DFT results

We ran r²SCAN on tellurium at the oxygen position in c-indium oxide (net spin 1 μB at charge +5 and 0 μB at charge +4) (remark: one charge is never the lowest (negative U); it has rearranged away from the named sites; an unsure charge correction; one charge would lose its carrier to a band; such values missed their lab check) and found that its full width at half maximum of the emission band at 0 K for electron capture at charge +5 is 0.43 eV.
We ran HSE06-D3(BJ)//r²SCAN+rVV10 on the reaction O-SiCl3* + H2 → O-SiHCl2* + HCl (co-reactant's ligand exchange; following O-H* + SiCl4 → O-SiCl3* + HCl; the grafted Si is bonded to one O of the surface) on α-cristobalite SiO2(101) at a hydroxyl coverage of 4.9 nm⁻² (one OH per silanol Si) (1.63 nm² cell) and found that its lowest unoccupied energy level of the product slab with respect to vacuum, without any gaseous by-product is -1.29 eV.
When N2H4 adsorbed on Mo(110) precovered with 5.3 Cl per nm² (1.12 nm² cell) is calculated with r²SCAN+rVV10//rev-vdW-DF2 (remark: the same calculation in rev-vdW-DF2 missed its lab check on clean surfaces), the ΔΔE_ads vs. clean surface (positive = weaker binding) is 0.28 eV.
When a surface Ta atom (bonded to 10 Ta, and to 2 Cl of the adsorbate; level with the adsorbate-free surface's top heavy atom) beside reacted WCl5 (split into ClW (on Ta) and 4 × Cl (on Ta)) on adsorbate-free Ta(110) (coverage 0.81 per nm²) is calculated with r²SCAN on r²SCAN+rVV10 geometries (remark: other products may be lower), the Bader effective charge of tantalum in the ground state is 0.29 e and the final-state partial charge on Ta from Bader analysis, including the charge of the core hole is -0.40 e.